crystal  space group  case  experiment  functional  remark  result
CoPtNi  Imm2  -  -  optB88-vdW  -  density of electronic states g(E) within roughly 0.2 eV on either side of the Fermi level 0.948 states/eV per atom; mean carrier speed at the Fermi energy 3.202 10⁵ m/s; spin polarisation of the electronic states near the Fermi level -60.88 %; largest single-site spin moment (m_max) 1.765 μB
SnSi3O8  C2  -  -  DFT (PBEsol)  -  effective mass of electrons 0.75 m_e
VCr2O6  P42/mnm  (001) surface plane, 17.1 Å film  -  RPBE  doubtful: it includes the strain energy of another functional's geometry  surface energy γ 1.09 J/m2
RuAl2  I4/mmm  -  -  PET-MAD-S 1.6 (machine-learned potential)  -  mean atomic volume 13.8 Å^3/atom
Cd4Mg3ZnTe8  I-4m2  -  -  RPBE  -  hole conductivity effective mass (directional harmonic mean) 0.262 m_e; alloy formation enthalpy from the P-4m2 parent compounds CdZnTe2 and CdMgTe2 2.370 meV atom⁻¹
rutile molybdenum dioxide  P42/mnm  -  -  rVV10  -  density of electronic states g(E) within roughly 0.2 eV on either side of the Fermi level 0.330 states/eV per atom
wurtzite gallium nitride  -  point defect O_N, 1 in 18  undoped GaN (2H, P63mc): band gap = 3.5 eV (2 K, gap at Gamma)  DFT (PBE)  -  calculated largest gap near EF 1.451 eV; calculated ε(lowest unoccupied) − ε(highest occupied) 0.000 eV
Ru2Al3  I4/mmm  -  -  DFT (PBE)  -  formation enthalpy -0.67 eV/atom